{"compound": "antifluorite Li2S", "space_group": "Fm-3m", "system": "+1% isotropic strain within the (001) plane", "method": "PBEsol", "static εr": 7.6}